Calculated properties

Compound & Symmetry & System & Method & Remark & Result \\
\hline
weberite-type Ag2Te2O7 & - & +1.5% biaxial strain in the (001) plane & MACE-MPA-0 (machine-learned potential) & - & elastic strain energy 3.447 meV per atom; average in-plane normal stress (+ tensile, − compressive) 2.718 GPa \\
Bi2SSe2 & C2/m, #12 & - & DFT (PBEsol) & - & hole conductivity effective mass (directional harmonic mean) 0.404 m0 \\
TaNbS4 & R3m, #160 & - & rVV10 & - & density of states within about 0.2 eV of the Fermi energy 0.673 states/eV per atom; G_VRH 31.13 GPa; E_Hill 77.83 GPa; stiffness matrix element C11 172.8 GPa; stiffness matrix element C12 48.81 GPa; stiffness matrix element C13 12.76 GPa \\
CsPbBr3 & P4/mbm & -2% uniaxial strain along [001] & TASK & - & calculated electronic band gap 3.21 eV \\
Nb4VCo5 & P4/mmm, #123 & - & DFT (PBEsol) & - & E_f -0.11 eV/atom \\
GaAlN2 & Cm, #8 & -0.75% biaxial strain in the (100) plane & DFT (PBEsol) & - & calculated minimum direct band gap 3.014 eV \\
Ti6CrOsRu4 & Immm, #71 & - & DFT (r2SCAN) & - & calculated electronic band gap 0.00 eV \\
Pb3ZrTi2O9 & Pm, #6 & +2.4% uniaxial strain along [001] & DFT (r2SCAN) & - & first-shell Zr bond distance (max.) 2.304 Å; ⟨ε⊥⟩ -0.972 % \\
Nb7Mo & P4/mmm, #123 & +1.5% biaxial strain in the (110) plane, other dimensions held & MS-B86bl & - & density of states within about 0.2 eV of the Fermi energy 1.365 states/eV per atom \\
SnGe3C6 & I-4m2, #119 & - & hybrid DFT (HSE06) & doubtful & calculated minimum direct band gap 0.446 eV \\
Sn7SSe5Te & R3m, #160 & - & PET-OMat-S (machine-learned potential) & - & cell volume per atom 28.0 Å^3/atom \\
Hf3Ti2Se7Te3 & P3m1 & - & rev-vdW-DF2 & - & density of states within about 0.4 eV of the Fermi energy 0.349 states/eV per atom \\